DFT results

Q: What does r²SCAN give for Zr₃B₂N₂ (space group R3̄m)?
A: The E_f is -1.55 eV per atom.

Task: estimate the r²SCAN result for a (210)-oriented surface of ScZrFe₄ intermetallic (space group F4̄3m).
Answer: surface energy 2.40 J m-2

Task: estimate the HSE result for TlRu11O44(IO3) (space group P1).
Answer: computed band gap 1.22 eV

Task: estimate the r²SCAN result for Cu₂MgGeSe₄ (space group I4̄).
Answer: calculated density 4.95 g/cm^3, signed distance to the hull of all other phases (positive above) 25 meV per atom and cohesive energy 3.51 eV per atom

Q: What does r2SCAN+rVV10 give for MgBe₄TeSe₄ (space group Cc)?
A: The average volume per atom is 19.8 Å³/atom.

Task: estimate the r2SCAN+rVV10 result for GeAs₂O₇ (space group Pnn2).
Answer: E_f -1.40 eV per atom

Q: What does r²SCAN give for barium hafnium nitride (Ba₂Hf₆N₉) (space group P3̄1m)?
A: The calculated density is 9.77 g/cm^3, the cohesive energy is 6.77 eV per atom and the density of states at the Fermi level is 0.105 per eV per atom.

Task: estimate the r²SCAN result for PaV₂Si₂C (space group P4/mmm).
Answer: weighted surface energy γ̄ (Wulff shape) 2.31 J m-2, surface area fraction of the dominant form on the equilibrium crystal shape 29 %, equilibrium crystal shape (ECS) flatness 1.21, elongation of the Wulff polyhedron 1, equilibrium crystal shape (ECS) sphericity Ψ 0.96 and 5 nm particle formation energy -0.424 eV per atom